Simulation summary

compound & space group & theory & remark & mixing energy relative to Ba$_2$Ga$_3$Si and Ba$_2$In$_3$Si in the P-6m2 structure [meV/atom] \\
\hline
Ba$_4$InGa$_5$Si$_2$ & Imm2, #44 & DFT (r2SCAN) & doubtful: the cell and its end members may not have kept one structure & 8.457 \\